When a (100)-oriented Sc$_2$Ti$_2$Ge$_2$N surface (I4/mmm, tetragonal) (8.0 Å thin film) is calculated with HSE06, the density of states within about 0.2 eV of the Fermi level is 0.538 states/eV per atom.

We ran mBEEF on a (010)-oriented WRh$_5$ surface (Amm2, orthorhombic) (8.2 Å thin film) and found that its work function is 4.44 eV.

We ran r2SCAN+SOC on a (10-11)-oriented Ti$_4$Mo$_3$ surface (R-3m, rhombohedral) (11.3 Å thin film) and found that its work function is 3.20 eV.

We ran PBEsol on a neutral calcium-site vacancy in CaSiF6 (R-3, No. 148) (32-atom host supercell) and found that its net spin moment of the cell is 2 μB and its largest spin moment on one atom is 0.197 μB.

We ran PBEsol on a (10-10) slab of KSrBi (approximately 10 Å thick, with Sb on the outermost Bi sites) and found that its mean distance to the nearest neighbour is 3.260 Å, its height between the outermost atoms is 8.439 Å and its distance from a replaced site to the nearest atom of the rest of the film is 3.261 Å.

We ran HSE06 on Co substituting for Ni in ScRhNiZn (F-43m, cubic) (substituted fraction x = 1/8) (remark: doubtful) and found that its density of states within about 0.4 eV of the Fermi level is 0.227 states/eV per atom.

When Cs4KAu5 (P4/mmm) is calculated with PET-MAD-S 1.6+D3(BJ) (machine-learned potential), the volume is 35.0 Å³/atom.

We ran PBEsol on V$_2$Cu$_3$Au (Pm, monoclinic) and found that its density is 10.42 g/cm³, its mean distance to the nearest neighbour is 2.555 Å, its lattice constant a is 4.463 Å, its lattice constant b is 4.260 Å, its lattice constant c is 4.640 Å and its β of the conventional cell is 117.8 °.

We ran r2SCAN on a (10-10)-oriented Sn$_3$BiTe$_4$ surface (R-3m, rhombohedral) (4.0 Å thin film) (remark: doubtful: the cells may differ in a second way, such as a distortion that only some of them made, so their differences needn't come from the stated change) and found that its surface energy is 0.27 J/m2.

When a (11-20)-oriented HfPdNiAl surface (P-6m2, hexagonal) (4.1 Å thin film) is calculated with HISS (remark: doubtful: it includes the strain energy of another functional's geometry), the surface energy is 2.02 J/m2.

When Pb substituting for In in MgPt$_2$In (P4/mmm, tetragonal) (substituted fraction x = 1/8) is calculated with SG4, the substitution energy is 1.34 eV.

When a neutral F vacancy in ReAgF6 (R-3) (32-atom cell) is calculated with PBEsol, the density of states within about 0.4 eV of the Fermi level is 0.442 states/eV per atom, the spin polarisation near the Fermi level is 99.50 %, the net spin moment of the cell is 9 μB and the largest spin moment on one atom is 1.305 μB.

We ran r2SCAN+SOC on a (010)-oriented Sc$_6$Au$_5$Ag surface (Cmmm, orthorhombic) (14.3 Å thin film) (remark: doubtful: it includes the strain energy of another functional's geometry) and found that its surface energy is 1.22 J/m2.

When Ti4Mn3Ir (Pmmm) is calculated with r2SCAN (remark: doubtful), the volume is 13.7 Å³/atom.

When ordered Hf$_{0.5}$Ti$_{1.5}$CAs (P3m1, trigonal) is calculated with r2SCAN+SOC, the density of states within about 0.4 eV of the Fermi level is 0.527 states/eV per atom.

We ran HSE06 on a (110)-oriented Heusler HfNi$_2$Al surface (8.5 Å thin film) and found that its density of states within about 0.2 eV of the Fermi level is 0.378 states/eV per atom.

We ran r2SCAN-L on a neutral Sn vacancy (12-fold site) in ScCu$_5$Sn$_2$ (P4/mmm, tetragonal) (pure-element reservoirs, 32-atom supercell) (remark: doubtful: it includes the strain energy of another functional's geometry) and found that its formation energy is 1.96 eV.

When Mg substituting for Zn in Sc3ZnN2 (P63/mmc) (1 in 8) is calculated with PBEsol, the substitution energy is 0.35 eV.

When a (0001)-oriented Au$_2$Ga$_2$Sn surface (P6$_3$/mmc, hexagonal) (6.4 Å thin film) is calculated with rev-vdW-DF2 (remark: doubtful), the density of states within about 0.2 eV of the Fermi level is 0.541 states/eV per atom.

When a neutral Co-on-Fe antisite (site 1 of 6) in Fe14CoNi (Cmmm) (32-atom cell, from the pure elements) is calculated with r2SCAN, the formation energy is -0.49 eV.

When a (001)-oriented Cs$_4$RuO$_4$ surface (I4/m, tetragonal) (5.9 Å thin film) is calculated with HSEsol (remark: not the ground state), the largest spin moment on one atom is 1.168 μB.

We ran HSE06 on neutral Ag on the vanadium site in Ag$_2$V$_3$S$_6$Se (P31m, trigonal) (36-atom supercell) and found that its density of states within about 0.4 eV of the Fermi level is 0.128 states/eV per atom.

When CsVAs$_2$S$_7$ (C2, monoclinic) is calculated with TM, the net magnetic moment is 0.18 μB/atom.

When a (101)-oriented Y$_5$RhPd$_4$ surface (P4/mmm, tetragonal) (6.8 Å thin film) is calculated with PBEsol, the density of states within about 0.2 eV of the Fermi level is 0.676 states/eV per atom.

When a (001)-oriented Cs$_2$HgF$_4$ surface (I4/mmm, tetragonal) (21.4 Å thin film) is calculated with HSE06, the computed smallest direct gap is 5.194 eV.

When the (001) surface of Ti3Cu2Al4 (C2/m) (20.3 Å film) is calculated with optB88-vdW, the work function is 4.45 eV.

When a neutral Sc interstitial in Ca2ScAg3 (P4/mmm) (24-atom cell) is calculated with r2SCAN+D3(BJ), the density of states within about 0.4 eV of the Fermi level is 0.679 states/eV per atom.

When the (100) surface of Sn4GeTe5 (I4) (4.9 Å film) is calculated with HSE12 (remark: doubtful: the k-mesh, or the interpolation on it, may be too coarse), the computed band gap is 1.10 eV.

We ran PBEsol on a (100)-oriented YbMn$_2$Ge$_2$ surface (I4/mmm, tetragonal) (3.9 Å thin film) and found that its mean distance to the nearest neighbour is 2.495 Å, its distance between the film's outermost nuclei is 2.580 Å and its shortest distance between two atoms is 2.381 Å.

We ran HSE06 on the V_W^{×} defect in NbWTe4 (#164) (48-atom host supercell) (remark: doubtful: the cells may differ in a second way, such as a distortion that only some of them made, so their differences needn't come from the stated change) and found that its density of states within about 0.4 eV of the Fermi level is 0.451 states/eV per atom.

We ran MACE-MPA-0 (machine-learned potential) on Nb substituting for Pt in PtTe$_2$ (C2/m, monoclinic) (substituted fraction x = 1/12) (remark: doubtful: it includes the strain energy of another functional's geometry) and found that its substitution energy is 0.51 eV.

We ran sX-LDA on Rb$_2$CdF$_4$ (I4/mmm, tetragonal) and found that its computed band gap is 6.15 eV.